Computed values

[r2SCAN+rVV10] Pnma SnS(100) on I-42d MgSiAs2(100): interfacial work of separation = 0.593 J/m², shortest film–substrate distance = 2.14 angstrom, dipole-induced potential shift at the interface = -1.03 eV
[r2SCAN+rVV10] Cm AlGa3N4(010) [wurtzite (11-20)] on Cmc21 Zn2PN3(100): interfacial work of separation = 3.83 J/m², shortest film–substrate distance = 1.94 angstrom, dipole-induced potential shift at the interface = 0.903 eV
[r2SCAN+rVV10] cubic gallium arsenide (100)/orthorhombic silver copper sulfide (110) junction, lattice match 3: interfacial work of separation = 0.956 J/m², shortest film–substrate distance = 2.36 angstrom, dipole-induced potential shift at the interface = 0.266 eV
[r2SCAN+rVV10] lead(111)/rock salt-structured niobium carbide (001) stack: interfacial work of separation = 1.02 J/m², work of adhesion (capped at twice the metal surface energy) = 0.931 J/m², wetting angle θ = 0 degrees, vertical distance across the interface = 2.74 angstrom
[r2SCAN+rVV10] Pnma Ru4Si3(001) on P63mc AlN(11-20), fit 2 (remark: this method failed a lab check: work of separation): interfacial work of separation = 2.20 J/m²
[r2SCAN+rVV10] cubic sodium sulfide (111)/tetragonal lead titanate (100) junction: interfacial work of separation = 1.06 J/m², shortest film–substrate distance = 2.30 angstrom, dipole-induced potential shift at the interface = -0.903 eV
[r2SCAN+rVV10] tetragonal copper gallium diselenide (110)/tetragonal Ga2AsP(100) [zincblende (110)] junction: interfacial work of separation = 1.56 J/m², shortest film–substrate distance = 2.21 angstrom, dipole-induced potential shift at the interface = 0.0338 eV
[r2SCAN+rVV10] cubic lead sulfide (100)/cubic magnesium oxide (100) junction: interfacial work of separation = 0.507 J/m², shortest film–substrate distance = 2.97 angstrom, dipole-induced potential shift at the interface = -0.195 eV
[r2SCAN+rVV10] trigonal hafnium disulfide (0001)/cubic beryllium selenide (111)A junction: interfacial work of separation = 0.396 J/m², shortest film–substrate distance = 2.33 angstrom, dipole-induced potential shift at the interface = -0.0965 eV
[r2SCAN+rVV10] F-43m AlAs(110) on C2/m Al2O3(100), fit 2: interfacial work of separation = 0.306 J/m², shortest film–substrate distance = 1.91 angstrom, dipole-induced potential shift at the interface = 1.08 eV
[r2SCAN+rVV10] tetragonal germanium dioxide (110)/silicon carbide (110) [F-43m] junction: interfacial work of separation = 1.07 J/m², shortest film–substrate distance = 1.75 angstrom, dipole-induced potential shift at the interface = 0.714 eV
[r2SCAN+rVV10] cubic rubidium fluoride (100)/rhombohedral RbYS2(11-20) junction, lattice match 2: interfacial work of separation = 0.482 J/m², shortest film–substrate distance = 2.21 angstrom, dipole-induced potential shift at the interface = -1.92 eV